Computed values

Calculations on orthorhombic KRbF₃ (space group Imma, #74) with r²SCAN yield a NN F–F separation of 1.96 angstrom, a nearest-neighbour bond length d(K–F) of 2.55 angstrom and a nearest-neighbour bond length d(Rb–F) of 2.70 angstrom.